{"formula": "HfZrTi2S8", "sg": "Pm", "case": "Ta atom occupying a Ti lattice site (Ta_Ti) (site 1 of 2), sublattice concentration 1/4", "xc": "DFT-PBE", "remark": "doubtful: the moment doesn't fit the electron count, so bands are partly filled on this k-mesh", "calculated largest gap near EF [eV]": 0.406, "calculated HOMO-LUMO gap [eV]": 0.000}
{"formula": "In2Ga9GeAs12", "sg": "Cm", "case": "close pair", "xc": "r²SCAN+D3(BJ)", "remark": "doubtful: it includes the strain energy of another functional's geometry", "pair binding energy (negative = bound) [eV]": -0.050}
{"formula": "Ag2S(1 0 0) surface", "sg": "Cmcm", "case": "7.0 Å thick film", "xc": "DFT-PBE", "calculated band gap [eV]": 0.83, "measured": "bulk Ag2S (α, P21/c): band gap = 0.9 eV (bulk, approximate value)"}
{"formula": "antifluorite Be2B(1 1 1) surface", "sg": "Fm-3m", "case": "10.6 Å thick film", "xc": "r²SCAN+D3(BJ)", "density of electronic states g(E) within roughly 0.2 eV on either side of the Fermi level [states/eV per atom]": 0.290}
{"formula": "gamma-CuBr", "sg": "F-43m", "case": "(110) surface, 8.1 Å film", "xc": "DFT (r2SCAN)", "valence band maximum below the vacuum level [eV]": 5.24}
{"formula": "CsLi3S2", "sg": "P-3m1", "xc": "DFT (LDA)", "electron effective mass m* [mₑ]": 0.40}
{"formula": "K3Au3Sb2", "sg": "R-3m", "case": "neutral K vacancy (V_K) (14-fold site), 32 atoms per supercell", "xc": "DFT-PBEsol", "mean outward NN displacement Δr around the defect [Å]": -0.060, "maximum host-atom displacement [Å]": 0.511}
{"formula": "HfSiO4(0 1 0) surface", "sg": "Cmmm", "case": "13.1 Å thick film", "xc": "DFT-PBEsol", "calculated band gap [eV]": 1.52, "measured": "bulk HfSiO4 (amorphous): band gap = 6.0 eV"}
{"formula": "ZrMoS4", "sg": "Pmmn", "xc": "PBE+D3(BJ)", "cell length a [Å]": 3.316, "cell parameter along the b axis [Å]": 11.73, "c-axis length [Å]": 5.856, "density ρ [g cm⁻³]": 4.598, "average nearest-neighbor distance [Å]": 2.442, "mean interlayer distance [Å]": 5.866}
{"formula": "Ge2SeTe", "sg": "Cm", "xc": "DFT (r2SCAN)", "formation enthalpy [eV/atom]": -0.09}
{"formula": "SnGeO4(1 0 0) surface", "sg": "Cmmm", "case": "12.9 Å thick film", "xc": "DFT-PBE", "valence band maximum below the vacuum level [eV]": 7.84}
{"formula": "TiW3(0 1 0) surface", "sg": "Cmmm", "case": "4.5 Å thick film", "xc": "PET-OMAD-S (machine-learned potential)", "surface energy [J m-2]": 2.95}
{"formula": "BiSbTe3", "sg": "C2/m", "case": "sheet, number of layers: 1", "xc": "PBE+D3(BJ)", "electron effective mass m* [mₑ]": 0.10}
{"formula": "ilmenite-type LiNbO3(11-20) surface", "case": "10.4 Å thick film", "xc": "DFT-PBE", "remark": "doubtful: it includes the strain energy of another functional's geometry", "surface energy [J m-2]": 0.80}
{"formula": "brannerite-type CdV2O6", "xc": "HSEsol", "calculated lowest direct bandgap [eV]": 3.544}
{"formula": "zincblende HgSe(1 1 0) surface", "case": "8.7 Å thick film", "xc": "hybrid DFT (HSE06)", "calculated band gap [eV]": 1.28, "measured": "bulk HgSe (F-43m): band gap = 0.0 eV (zero-gap material)"}
{"formula": "Ti3CrN4", "sg": "P4/mmm", "xc": "DFT (r2SCAN)", "density of electronic states g(E) within roughly 0.4 eV on either side of the Fermi level [states/eV per atom]": 0.416, "maximum local spin moment [μ_B]": 2.673}
{"formula": "GaAlAsSb", "sg": "R3m", "case": "(11-20) surface, 12.6 Å film", "xc": "hybrid DFT (HSE06)", "conduction band minimum below the vacuum level [eV]": 3.90}
{"formula": "Y3NbO7", "sg": "Cmcm", "xc": "WC", "directionally averaged hole effective mass (harmonic mean) [mₑ]": 1.991}
{"formula": "FeO", "sg": "Fm-3m", "xc": "DFT (LDA)", "magnetic moment per atom [Bohr magnetons per atom]": 2.00}
{"formula": "CoAgAl2(1 1 0) surface", "sg": "P4/mmm", "case": "4.0 Å thick film", "xc": "DFT-PBEsol", "magnetic moment per atom [Bohr magnetons per atom]": 0.13}
{"formula": "BiSbSeTe2", "sg": "Cm", "case": "(010) surface, 6.4 Å film", "xc": "DFT-PBEsol", "valence band maximum below the vacuum level [eV]": 4.58}
{"formula": "L11 NiCu(11-20) surface", "case": "7.5 Å thick film", "xc": "DFT-PBEsol", "workfunction [eV]": 4.20}
{"formula": "Sr2TiNbO6", "sg": "Fm-3m", "xc": "DFT (LDA)", "remark": "doubtful: it includes the strain energy of another functional's geometry", "ΔE_mix vs. Pm-3m SrNbO3 and Pm-3m SrTiO3 [meV/atom]": -23.35}
{"formula": "Ni2Zn3Si", "sg": "Fd-3m", "case": "neutral N interstitial defect (N_i), vs. pure elements, 24 atoms/cell", "xc": "PET-OMat-S (machine-learned potential)", "energy of formation [eV]": 2.00}
{"formula": "Ti2CN", "sg": "R-3m", "case": "neutral C interstitial, 28-atom cell, from the pure elements", "xc": "DFT-PBE", "energy of formation [eV]": 5.48}
{"formula": "ZnN2O6", "sg": "Pa-3", "case": "Au atom occupying a Zn lattice site (Au_Zn), sublattice concentration 1/4", "xc": "RPBE", "net spin magnetization integrated over the cell [μ_B]": 1, "maximum local spin moment [μ_B]": 0.497}
{"formula": "K", "sg": "Im-3m", "case": "(111) surface, 12.1 Å film", "xc": "DFT (r2SCAN)", "remark": "doubtful: it includes the strain energy of another functional's geometry", "surface energy [J m-2]": 0.15, "measured": "K (Im-3m): mean surface energy = 0.12 J/m²"}
{"formula": "rhombohedral Bi(0001) surface", "case": "3.9 Å thick film", "xc": "DFT-PBEsol", "surface energy [J m-2]": 0.24, "measured": "Bi (phase not stated): mean surface energy = 0.55 J/m² (523 K)"}
{"formula": "Sc2AlGa3", "sg": "R-3m", "xc": "DFT (r2SCAN)", "calculated band gap [eV]": 0.00}
{"formula": "TaNbAsP", "sg": "Imm2", "xc": "PET-OMat-S (machine-learned potential)", "V/N [Å^3/atom]": 16.9}
{"formula": "TaWS4", "sg": "P-6m2", "case": "Al substituting for W, 1 in 4", "xc": "optB88-vdW", "density of electronic states g(E) within roughly 0.4 eV on either side of the Fermi level [states/eV per atom]": 0.518}